Calculated properties

monoclinic HfO2 (P21/c), interstitial Ni, net spin 1 μB at charge +3 and 0 μB at charge +2 | DFT (r2SCAN) (remark: such values missed their lab check) | effective phonon energy ħΩ in charge state +3, along the +3/+2 configuration coordinate 23 meV | Franck–Condon shift dFC in charge state +2, from the geometry of charge state +3 0.95 eV | S (q = +2, from the q = +3 geometry) 25 | effective phonon energy ħΩ in charge state +2, along the +3/+2 configuration coordinate 30 meV | emission FWHM at 0 K for electron capture in charge state +3 0.50 eV